Simulation summary

Compound	Space group	System	Method	Remark	Seebeck coefficient S at T = 600 K and doping concentration 1e+18 cm⁻³ [μV/K]	Seebeck coefficient S at T = 600 K and doping concentration 1e+19 cm⁻³ [μV/K]	Seebeck coefficient S at T = 600 K and doping concentration 1e+20 cm⁻³ [μV/K]	Seebeck coefficient S at T = 600 K and doping concentration 1e+21 cm⁻³ [μV/K]
Nb2Rh2GaSb	I-42d, tetragonal	electrons as charge carriers	r2SCAN + SOC	The undoped crystal's own electrons and holes change the coefficient by 10 μV/K or more up to 10¹⁸ per cm³ at 600 K and up to 10¹⁹ at 900 K, and the second set's often at heavier doping and lower temperature too. Those values hang on the gap, and on giving electrons and holes the same relaxation time. HSE06 gives these bands a gap of 0.91 eV	-464	-338	-163	-46